Simulation summary

- bare RuAl (110) substrate, surface Al atom (bonded to 6 Ru and 3 Al, and to Ti of the adsorbate; 0.1 Å below the adsorbate-free surface's top heavy atom; one of 2 alike) beside reacted TiCl4 (split into Cl3Ti (on Al and Ru) and Cl (on Al and Ru)), θ = 1.00 nm⁻²: r2SCAN on r2SCAN+rVV10 geometries (remark: other products may be lower) ground-state Bader charge of Al 1.83 e, Al Bader charge (core-hole state, incl. hole charge) 0.42 e